ZrMoNiSi₃ (#38), keeping the ZrHfNiSi₃ lattice by MACE-MPA-0 (machine-learned potential) => lowest zone-center optical phonon frequency (negative if imaginary) 114.2 1/cm
TaTi2S5Se (P3m1) by PBEsol => D(E) averaged from about 0.2 eV below to about 0.2 eV above EF 0.550 states/eV per atom
Zn₈S₆SeTe (#160) by r²SCAN => lowest zone-center optical phonon frequency (negative if imaginary) 28.48 1/cm, mean κ_lat (T = 300 K) 11.14 W/m·K, κph(300 K) perpendicular to the c axis 12.39 W/m·K, mean phonon thermal conductivity κph at 300 K, excluding phonon-isotope scattering 11.63 W/m·K
BaPb₂F₆ (#71), at a pressure of 7.5 GPa by PBEsol => atomic volume 16.3 Å³ per atom
CdSiN2 (I-42d) by PBEsol => atomic volume 11.8 Å³ per atom
CdBr2 (Fm-3m) by HSE06 => mass per unit volume 5.387 g/cc, mean nearest-neighbour distance 3.009 Å, a 6.950 Å, average nearest-neighbor distance at the 8-coordinate Cd site 3.009 Å [lab value: CdBr2 (hexagonal): density = 5.192 g/cm³]
RbAgAu₂Se₂ (#12) by r²SCAN (remark: without LO-TO splitting) => top zone-centre optical mode 248 1/cm
RbAuTeSe₂ (#15) by PBEsol+D3(BJ) (remark: doubtful: the gap is so narrow that the bands may be inverted) => hole effective mass (harmonic mean over directions) 0.462 mₑ